Computed values

Compound	Space group	Theory	θD from elastic constants [K]
Ni2TaMg	P4/mmm, no. 123	DFT-PBEsol	329.5